DFT results

* Zr2P2SeS (P4mm): r²SCAN net magnetization 0.00 μ_B/atom
* ErCuS2 (P3m1): rev-vdW-DF2 (remark: 4f moments left out) net magnetization 0.00 μ_B/atom
* NiMnCl4 (P2/m): GGA-PBE net magnetization 0.50 μ_B/atom
* tetragonal trithallium lead pentabromide: r²SCAN+rVV10 net magnetization 0.00 μ_B/atom